Calculated properties

| Crystal | Method | Remark | Result |
|---|---|---|---|
| Ba₂ZnBi₂ (010)/Ag₂BaSnSe₄ (001) junction | r2SCAN+rVV10 | - | work of separation 0.573 J/m²; shortest distance across 3.06 Å; interface dipole -1.48 eV |
| HfSe₂ (0001)/Ta₂O₅ (110) junction | r2SCAN+rVV10 | - | work of separation 0.413 J/m²; shortest distance across 2.91 Å; interface dipole -0.896 eV |
| I4/mcm CuAl2(101) on 6H SiC(10-10) | r2SCAN+rVV10 | this method failed a lab check: work of separation | work of separation 3.19 J/m² |
| TiGe₂ (001)/PtSn (10-11) junction | r2SCAN+rVV10 | - | work of separation 2.52 J/m²; shortest distance across 2.38 Å; contact potential -0.546 eV |
| interface between Tl (0001) and WC-terminated W₂C (110) | r2SCAN+rVV10 | - | work of separation 1.67 J/m²; work of adhesion (at most twice the metal's surface energy) 0.938 J/m²; contact angle 0 degrees; spacing 1.98 Å |
| Pnma LaScO3(001) on Pnma CaZrO3(001) | r2SCAN+rVV10 | - | work of separation 2.98 J/m²; shortest distance across 2.10 Å; interface dipole -0.0431 eV |
| Pm-3m LaB6(111) on P3121 GaAsO4(0001) | r2SCAN+rVV10 | this method failed a lab check: work of separation | work of separation 1.39 J/m² |
| TiB (001)/Ca₄Al₆O₁₃ (100) junction | r2SCAN+rVV10 | this method failed a lab check: work of separation | work of separation 1.91 J/m² |
| Fm-3m Cu(111) on P-3m1 HfSe2(0001) | r2SCAN+rVV10 | this method failed a lab check: work of separation | work of separation 0.887 J/m² |
| I4/mcm CuAl2(101) on P21/c ZrO2(111) | r2SCAN+rVV10 | this method failed a lab check: work of separation | work of separation 1.36 J/m² |
| LiTl (110)/Li (110) junction | r2SCAN+rVV10 | - | work of separation 1.34 J/m²; shortest distance across 2.80 Å; contact potential 0.325 eV |
| Ta (110)/MgWO₄ (010) junction | r2SCAN+rVV10 | this method failed a lab check: work of separation | work of separation 1.68 J/m² |
| LaRu₂ (100)/Cu₂ZnSnS₄ (100) junction | r2SCAN+rVV10 | this method failed a lab check: work of separation | work of separation 2.81 J/m² |
| I4/mmm Ca4Sb2O(001) on P63/mmc WS2(0001) | r2SCAN+rVV10 | - | work of separation 0.421 J/m²; shortest distance across 3.13 Å; interface dipole -0.256 eV |
| TmMg (100)/CoAl (100) junction | r2SCAN+rVV10 | - | work of separation 4.41 J/m²; shortest distance across 2.39 Å; contact potential -1.17 eV |
| orthorhombic BaTiO₃ (010)/ZrOS (110) junction | r2SCAN+rVV10 | - | work of separation 1.56 J/m²; shortest distance across 2.08 Å; interface dipole -1.96 eV |
| BaZrN₂ (001)/GaP (110) junction | r2SCAN+rVV10 | - | work of separation 0.427 J/m²; shortest distance across 3.25 Å; interface dipole -1.82 eV |
| interface between Tl (0001) and quartz-structured SiO₂ (0001) | r2SCAN+rVV10 | this method failed a lab check: a work of adhesion's change between two substrates | work of separation 0.240 J/m²; work of adhesion (at most twice the metal's surface energy) 0.237 J/m²; contact angle 120 degrees |
| Au (111)/hexagonal CuAlO₂ (10-10) junction, lattice match 3 | r2SCAN+rVV10 | this method failed a lab check: work of separation | work of separation 0.817 J/m² |
| P-6m2 WC(10-10) on P21/c TaON(11-1) | r2SCAN+rVV10 | this method failed a lab check: work of separation | work of separation 1.87 J/m² |
| NiSi₂ (111)/Nb₂B₃ (010) junction, lattice match 2 | r2SCAN+rVV10 | - | work of separation 4.01 J/m²; shortest distance across 2.38 Å; contact potential 0.451 eV |
| LaTe (100)/Ni₃P (110) junction | r2SCAN+rVV10 | - | work of separation 1.90 J/m²; shortest distance across 2.49 Å; contact potential -1.92 eV |
| InSe (0001) (P6₃/mmc)/PbS (100) junction, lattice match 2 | r2SCAN+rVV10 | - | work of separation 0.293 J/m²; shortest distance across 3.41 Å; interface dipole 0.118 eV |
| LaCuOSe (102)/BaSnO₃ (110) junction | r2SCAN+rVV10 | - | work of separation 1.18 J/m²; shortest distance across 2.37 Å; interface dipole -0.395 eV |
| Ti₅Si₃ (10-10)/YSb (100) junction | r2SCAN+rVV10 | - | work of separation 2.28 J/m²; shortest distance across 2.66 Å; contact potential -0.460 eV |
| Gd₂BiO₂ (001)/Sb₂Se₃ (100) junction | r2SCAN+rVV10 | this method failed a lab check: work of separation | work of separation 2.24 J/m² |
| KTbS₂ (0001)/BaSiF₆ (11-20) junction | r2SCAN+rVV10 | - | work of separation 0.254 J/m²; shortest distance across 2.62 Å; interface dipole -0.435 eV |
| CsHgF₃ (110)/SrTiO₃ (110) junction | r2SCAN+rVV10 | - | work of separation 1.23 J/m²; shortest distance across 1.96 Å; interface dipole -0.116 eV |
| Pb (111)/cubic GeTe (100) junction | r2SCAN+rVV10 | this method failed a lab check: work of separation | work of separation 0.661 J/m² |
| CaPdF₆ (11-20)/BaSnO₃ (100) junction | r2SCAN+rVV10 | - | work of separation 0.856 J/m²; shortest distance across 1.99 Å; interface dipole 1.46 eV |
| Pd (110)/V₃Sb (110) junction | r2SCAN+rVV10 | - | work of separation 5.96 J/m²; shortest distance across 2.35 Å; contact potential 0.908 eV |
| P42/ncm AuBr(001) on Fm-3m NaF(100) | r2SCAN+rVV10 | - | work of separation 0.186 J/m²; shortest distance across 3.12 Å; interface dipole 0.320 eV |